We ran PET-OMat-S (machine-learned potential) on MnCuZn6 in P4/mmm (+2% biaxial strain in the (001) plane) and found that its strain energy is 2.939 meV/atom and its avg. in-plane stress (+ = tension) is 1.459 GPa.
When HfZnN2 in P3m1 is calculated with vdW-DF-C09, the cell volume per atom is 12 Å3/atom.